First-principles data

| Crystal | Space group | Case | Theory | Result |
|---|---|---|---|---|
| H₄MnAs₃NS₆ | No. 146 | P_N center, sublattice concentration 1/4 | GGA-PBEsol | ΔE_sub 2.71 eV |
| MgCu2O3 | Pmmn | (010) surface, 18.7 Å film | GGA-PBEsol | WF 5.57 eV |